GW (G0W0@r2SCAN) run on tetragonal Hf₂ZrTiO₈ in P-42m, Nb on the Ti site, 1 in 4 finished: theoretical maximum gap around the Fermi energy = 3.193 eV, theoretical occupied-unoccupied gap = 2.165 eV
HSE12s run on hexagonal Mn₂Ge in P6₃/mmc finished: density of states within about 0.4 eV of the Fermi energy = 0.388 states/eV per atom, spin polarization around the Fermi energy = -44.23 %, maximum local spin moment = 3.731 Bohr magnetons